Calculations on hexagonal Sc-Ga compound Sc$_{3}$Ga (P6$_{3}$/mmc, hexagonal) with r2SCAN meta-GGA yield a volume of 21.0 Å3/atom. With DFT (PBEsol), we obtain for substitutional Pd on the Pt site in tetragonal Ru-Pt-Al compound RuPtAl$_{2}$ (P4/mmm, tetragonal) (1 in 8) a density of states N(E) averaged over approximately E$_{F}$ ± 0.4 eV of 0.200 states/eV per atom.